crystal & symmetry & method & result \\
\hline
orthorhombic Yb$_{3}$Sn$_{5}$ & #63 & DFT-r2SCAN & absorptive part of the interband relative permittivity at 0.5 eV 70; absorptive part of the interband relative permittivity at 0.75 eV 67; absorptive part of the interband relative permittivity at 1 eV 43; absorptive part of the interband relative permittivity at 1.25 eV 37; absorptive part of the interband relative permittivity at 1.5 eV 32; absorptive part of the interband relative permittivity at 2 eV 28 \\
La3Ni4Zn4 & Immm & DFT-r2SCAN & absorptive part of the interband relative permittivity at 0.5 eV 93; absorptive part of the interband relative permittivity at 0.75 eV 62; absorptive part of the interband relative permittivity at 1 eV 39; absorptive part of the interband relative permittivity at 1.25 eV 33; absorptive part of the interband relative permittivity at 1.5 eV 30; absorptive part of the interband relative permittivity at 2 eV 21 \\
Ag8In4Ga & Pmm2 & DFT-r2SCAN & absorptive part of the interband relative permittivity at 0.5 eV 164; absorptive part of the interband relative permittivity at 0.75 eV 94; absorptive part of the interband relative permittivity at 1 eV 51; absorptive part of the interband relative permittivity at 1.25 eV 31; absorptive part of the interband relative permittivity at 1.5 eV 21; absorptive part of the interband relative permittivity at 2 eV 12 \\
Zr3NiIr2GaAl2 & Amm2 & DFT-r2SCAN & absorptive part of the interband relative permittivity at 3 eV 17; absorptive part of the interband relative permittivity at 5 eV 11 \\
hexagonal Mg$_{2}$TiZn$_{6}$ & #191 & DFT-r2SCAN & absorptive part of the interband relative permittivity at 0.5 eV 68; absorptive part of the interband relative permittivity at 0.75 eV 57; absorptive part of the interband relative permittivity at 1 eV 38; absorptive part of the interband relative permittivity at 1.25 eV 46; absorptive part of the interband relative permittivity at 1.5 eV 42; absorptive part of the interband relative permittivity at 2 eV 26 \\
tetragonal PdPt$_{4}$Au$_{4}$ & #139 & DFT-r2SCAN & absorptive part of the interband relative permittivity at 3 eV 10; absorptive part of the interband relative permittivity at 5 eV 4.9 \\
hexagonal Ta$_{2}$Ni$_{3}$Al & #194 & DFT-r2SCAN & absorptive part of the interband relative permittivity at 0.5 eV 72; absorptive part of the interband relative permittivity at 0.75 eV 60; absorptive part of the interband relative permittivity at 1 eV 45; absorptive part of the interband relative permittivity at 1.25 eV 37; absorptive part of the interband relative permittivity at 1.5 eV 28; absorptive part of the interband relative permittivity at 2 eV 24 \\
tetragonal TiTaSi$_{2}$Sb$_{2}$ & #99 & DFT-r2SCAN & absorptive part of the interband relative permittivity at 3 eV 24; absorptive part of the interband relative permittivity at 5 eV 17 \\
tetragonal Rh$_{3}$IrZn$_{2}$ & #123 & DFT-r2SCAN & absorptive part of the interband relative permittivity at 3 eV 15; absorptive part of the interband relative permittivity at 5 eV 5.7 \\
rhombohedral Nb$_{3}$V$_{8}$Pt & #160 & DFT-r2SCAN & absorptive part of the interband relative permittivity at 3 eV 19; absorptive part of the interband relative permittivity at 5 eV 13 \\
orthorhombic Mg$_{2}$Hf$_{3}$Zr$_{2}$ & #65 & DFT-r2SCAN & absorptive part of the interband relative permittivity at 0.5 eV 86; absorptive part of the interband relative permittivity at 0.75 eV 57; absorptive part of the interband relative permittivity at 1 eV 50; absorptive part of the interband relative permittivity at 1.25 eV 44; absorptive part of the interband relative permittivity at 1.5 eV 33; absorptive part of the interband relative permittivity at 2 eV 21 \\
orthorhombic Y$_{2}$Cu$_{2}$Ga & #71 & DFT-r2SCAN & absorptive part of the interband relative permittivity at 3 eV 5.5; absorptive part of the interband relative permittivity at 5 eV 8.1 \\
orthorhombic Hf$_{2}$ZrSnN & #63 & DFT-r2SCAN & absorptive part of the interband relative permittivity at 3 eV 13; absorptive part of the interband relative permittivity at 5 eV 8.4 \\
tetragonal Np$_{2}$Se$_{5}$ & #137 & DFT-r2SCAN & absorptive part of the interband relative permittivity at 3 eV 5.3; absorptive part of the interband relative permittivity at 5 eV 9.7 \\
rhombohedral HfPtGa$_{6}$ & #166 & DFT-r2SCAN & absorptive part of the interband relative permittivity at 0.5 eV 46; absorptive part of the interband relative permittivity at 0.75 eV 41; absorptive part of the interband relative permittivity at 1 eV 28; absorptive part of the interband relative permittivity at 1.25 eV 21; absorptive part of the interband relative permittivity at 1.5 eV 22; absorptive part of the interband relative permittivity at 2 eV 30 \\
CoNi & C2/m & DFT-r2SCAN & absorptive part of the interband relative permittivity at 3 eV 14; absorptive part of the interband relative permittivity at 5 eV 4.0 \\
tetragonal YPtGa$_{3}$ & #107 & DFT-r2SCAN & absorptive part of the interband relative permittivity at 3 eV 13; absorptive part of the interband relative permittivity at 5 eV 8.1 \\
monoclinic LaY$_{2}$ScTe$_{4}$ & #10 & r²SCAN+rVV10 & absorptive part of the interband relative permittivity at 0.5 eV 10; absorptive part of the interband relative permittivity at 0.75 eV 4.9; absorptive part of the interband relative permittivity at 1 eV 4.0; absorptive part of the interband relative permittivity at 1.25 eV 3.4; absorptive part of the interband relative permittivity at 1.5 eV 3.0; absorptive part of the interband relative permittivity at 2 eV 3.0 \\
tetragonal Y$_{2}$NiN$_{2}$ & #139 & DFT-r2SCAN & absorptive part of the interband relative permittivity at 0.5 eV 19; absorptive part of the interband relative permittivity at 0.75 eV 25; absorptive part of the interband relative permittivity at 1 eV 39; absorptive part of the interband relative permittivity at 1.25 eV 16; absorptive part of the interband relative permittivity at 1.5 eV 8.7; absorptive part of the interband relative permittivity at 2 eV 5.5 \\
monoclinic Ta$_{3}$Nb$_{2}$In & #12 & DFT-r2SCAN & absorptive part of the interband relative permittivity at 3 eV 17; absorptive part of the interband relative permittivity at 5 eV 14 \\
tetragonal Mg$_{4}$RhZn & #140 & DFT-r2SCAN & absorptive part of the interband relative permittivity at 3 eV 9.7; absorptive part of the interband relative permittivity at 5 eV 3.0 \\
trigonal CaLaZn$_{2}$Si$_{2}$ & #164 & DFT-r2SCAN & absorptive part of the interband relative permittivity at 0.5 eV 7.3; absorptive part of the interband relative permittivity at 0.75 eV 10; absorptive part of the interband relative permittivity at 1 eV 12; absorptive part of the interband relative permittivity at 1.25 eV 17; absorptive part of the interband relative permittivity at 1.5 eV 16; absorptive part of the interband relative permittivity at 2 eV 21 \\
tetragonal Sr$_{2}$Pt$_{4}$Ge$_{3}$As & #115 & DFT-r2SCAN & absorptive part of the interband relative permittivity at 0.5 eV 60; absorptive part of the interband relative permittivity at 0.75 eV 43; absorptive part of the interband relative permittivity at 1 eV 32; absorptive part of the interband relative permittivity at 1.25 eV 28; absorptive part of the interband relative permittivity at 1.5 eV 21; absorptive part of the interband relative permittivity at 2 eV 13 \\
rhombohedral ZrAu$_{4}$Al$_{3}$ & #166 & DFT-r2SCAN & absorptive part of the interband relative permittivity at 0.5 eV 67; absorptive part of the interband relative permittivity at 0.75 eV 62; absorptive part of the interband relative permittivity at 1 eV 40; absorptive part of the interband relative permittivity at 1.25 eV 35; absorptive part of the interband relative permittivity at 1.5 eV 32; absorptive part of the interband relative permittivity at 2 eV 26 \\
tetragonal CaRhAlSi$_{2}$ & #119 & DFT-r2SCAN & absorptive part of the interband relative permittivity at 0.5 eV 20; absorptive part of the interband relative permittivity at 0.75 eV 23; absorptive part of the interband relative permittivity at 1 eV 25; absorptive part of the interband relative permittivity at 1.25 eV 22; absorptive part of the interband relative permittivity at 1.5 eV 17; absorptive part of the interband relative permittivity at 2 eV 21 \\
tetragonal In$_{15}$Sn$_{4}$Bi & #123 & DFT-r2SCAN & absorptive part of the interband relative permittivity at 3 eV 6.5; absorptive part of the interband relative permittivity at 5 eV 1.3 \\
tetragonal ordered SrGa$_{0.5}$Al$_{3.5}$ & #115 & DFT-r2SCAN & absorptive part of the interband relative permittivity at 0.5 eV 23; absorptive part of the interband relative permittivity at 0.75 eV 23; absorptive part of the interband relative permittivity at 1 eV 19; absorptive part of the interband relative permittivity at 1.25 eV 18; absorptive part of the interband relative permittivity at 1.5 eV 21; absorptive part of the interband relative permittivity at 2 eV 33 \\
orthorhombic La$_{2}$Ni$_{4}$Ga$_{3}$ & #64 & DFT-r2SCAN & absorptive part of the interband relative permittivity at 0.5 eV 79; absorptive part of the interband relative permittivity at 0.75 eV 56; absorptive part of the interband relative permittivity at 1 eV 39; absorptive part of the interband relative permittivity at 1.25 eV 26; absorptive part of the interband relative permittivity at 1.5 eV 25; absorptive part of the interband relative permittivity at 2 eV 22 \\
orthorhombic Ba$_{3}$In$_{4}$Bi$_{4}$ & #71 & r²SCAN+rVV10 & absorptive part of the interband relative permittivity at 0.5 eV 32; absorptive part of the interband relative permittivity at 0.75 eV 29; absorptive part of the interband relative permittivity at 1 eV 26; absorptive part of the interband relative permittivity at 1.25 eV 28; absorptive part of the interband relative permittivity at 1.5 eV 24; absorptive part of the interband relative permittivity at 2 eV 20 \\
tetragonal HfNb$_{5}$Mo$_{4}$ & #123 & DFT-r2SCAN & absorptive part of the interband relative permittivity at 0.5 eV 122; absorptive part of the interband relative permittivity at 0.75 eV 79; absorptive part of the interband relative permittivity at 1 eV 47; absorptive part of the interband relative permittivity at 1.25 eV 29; absorptive part of the interband relative permittivity at 1.5 eV 25; absorptive part of the interband relative permittivity at 2 eV 26 \\
rhombohedral Ca$_{2}$Al$_{3}$Ge & #166 & DFT-r2SCAN & absorptive part of the interband relative permittivity at 3 eV 16; absorptive part of the interband relative permittivity at 5 eV 5.8 \\
orthorhombic Rh$_{5}$Ga$_{2}$Ge & #55 & DFT-r2SCAN & absorptive part of the interband relative permittivity at 0.5 eV 61; absorptive part of the interband relative permittivity at 0.75 eV 64; absorptive part of the interband relative permittivity at 1 eV 44; absorptive part of the interband relative permittivity at 1.25 eV 37; absorptive part of the interband relative permittivity at 1.5 eV 34; absorptive part of the interband relative permittivity at 2 eV 32 \\